Simulation summary

Formula & Space group & System & Theory & Remark & Result \\
\hline
orthorhombic antipolar Hf0.5Zr0.5O2 (space group No. 61, Pbca) containing gadolinium on 12.5% of its cation sites and charge-balancing oxygen vacancies on 3.12% of its O sites & - & stress-free, one quasi-random Hf14Zr14Gd4O62 cell & r2SCAN+rVV10 & - & mean Bader charge of Gd 2.21 e; mean Bader charge of Hf 2.72 e; mean Bader charge of Zr 2.68 e; mean Bader charge of O -1.36 e \\
three-coordinated Si defect (2 × N, 1 × O neighbors) near the interface of Si(001) with Si4O5N2 & - & 1.9 Å into the amorphous Si4O5N2 from interface 1 & r2SCAN & one site in one model; the same calculation in HSE06 missed its lab check & effective correlation energy U (charge 0) 0.67 eV \\
H loss from cyclo[CH2CH2CH2CH2CH]* to the surface, giving cyclo[CH2CH2CH2CHCH]* + H*, on Ru(10-11) & - & - & harmonic transition-state theory on optB88-vdW//rev-vdW-DF2 & the same calculation in rev-vdW-DF2 missed its lab check on barriers & log10 of the forward rate constant in s⁻¹ (200 °C) 12.7; log10 of the forward rate constant in s⁻¹ (300 °C) 12.8; log10 of the forward rate constant in s⁻¹ (400 °C) 12.9; log10 of the backward rate constant in s⁻¹ (300 °C, per site at unit coverages) 6.9 \\
gas-phase dissociation AlMe2(GeH3) → AlMe(GeH3) + CH3 & - & - & r2SCAN-D4//ωB97X-D3(BJ) & not checked against measurements & bond dissociation energy at 0 K 3.18 eV \\
bare W(110) & - & reaction Mo(NtBu)2(NMe2)2 → Mo(NtBu)2(NMe2)* + NMe2* (Mo(NtBu)2(NMe2)2 = bis(tert-butylimido)bis(dimethylamido)molybdenum) at a full inhibitor layer of (dimethylamino)trimethylsilane (bound by SiMe3(NMe2) → SiC5H14N* + ½ H2; 2.0 per nm²), less one molecule per cell,, 1.48 nm² cell & r2SCAN+rVV10 & not checked against measurements; an unconfirmed saddle; the inhibitors move aside, over an unknown barrier & transition-state energy (relative to the separated reactants) -3.09 eV; activation barrier (from the adsorbed state) 0.25 eV; shift of the transition-state energy by the inhibitor (inhibited less uninhibited surface, each at its best site) 2.35 eV \\
the gas-phase dissociative electron attachment e⁻ + AlF3(CO) → AlF2(CO) + F⁻ & - & - & CCSD(T)//ωB97X-D3(BJ) & not checked against measurements & thermochemical threshold energy at 0 K 3.70 eV \\
trigonal Ti6O & P-31c & r2SCAN structure & r2SCAN & - & mean Fermi velocity 2.36 ×10⁵ m/s \\
ZB AlN containing 8.33% zinc and 8.33% hafnium (cation basis) & - & stress-free, one quasi-random Al40Zn4Hf4N48 cell & r2SCAN+rVV10 & - & effective coordination number of N 3.9; mean bond length of N 1.912 Å \\
adsorbed N2H4 on the hydroxylated (-111) surface of monoclinic HfO2, with 2.3 terminal and 2.3 bridging OH groups per nm² & - & coverage 0.76 per nm², intact & ωB97M-V//r2SCAN+rVV10 & not checked against measurements & adsorption energy (negative if bound) -1.75 eV \\
Sigma-3 (44-5)/(-2-27)[1-10] asymmetric tilt grain boundary in face-centered cubic Ir & - & - & PBEsol & not checked against measurements & work of separation 4.87 J/m² \\
Al(N(CH3)2)2Cp adsorbed on Al-terminated γ-TiAl(110) & - & - & rev-vdW-DF2 & this method missed its lab check on binding energies & harmonic free energy of adsorption at 10 Pa (200 °C) -0.94 eV; harmonic free energy of adsorption at 10 Pa (300 °C) -0.60 eV; harmonic free energy of adsorption at 10 Pa (400 °C) -0.26 eV \\
low-density a-InGaZnO4 (ρ = 4.75 g/cm³) & - & In atom (with a share of the trapped electrons; neighbours O at 2.24, 2.25, 2.44 and 2.63 Å; nearest metal Ga at 3.15 Å; 3.74 Å from the defect) at an O vacancy holding one H (charge -1; as H on metal; the missing O was bonded to 2 In and 1 Ga; nearest metals Ga at 1.7 Å, In at 2.6 Å, Ga at 3.2 Å, Zn at 3.3 Å and In at 3.5 Å) & r2SCAN & not checked against measurements; a learned potential made the glass; it may ionize in a larger cell; metals trap two of the electrons, and in HSE06 such forms are almost never as stable as charge +1; without the cell's charged background, about 0.2 eV higher per unit of positive charge; with the core hole its sign may differ & initial-state In 1s binding-energy shift (relative to its element's mean in the defect-free film) -0.57 eV; initial-state In 1s binding-energy shift (relative to the same atom without the defect) -0.60 eV \\